DFT results

ScNbS4 [No. 13] by DFT-HSE06 => ⟨d⟩ from the Sc site to its 8 NNs 2.746 angstrom